Simulation summary

At the ωB97M-V/SMD//B3LYP-D4 with no outer waters level, the [Fe(C₆H₅O)(H₂O)₅]2+ cation in aqueous media (octahedral, sextet, ligand bound by 1 phenolic O; ligand, in any protonation state: phenolate) (remark: a ligand is largely a radical, so the oxidation state is only formal) shows a Wiberg bond order from Fe to the ligand's phenolic O of 0.60, a lowest Wiberg bond order from Fe to water of 0.17 and a highest Wiberg bond order from Fe to water of 0.19.